Task: estimate the r²SCAN+U+rVV10 result for Ni1 O5 Sn2 (Pm, no. 6).
Answer: calculated minimum direct band gap 0.62 eV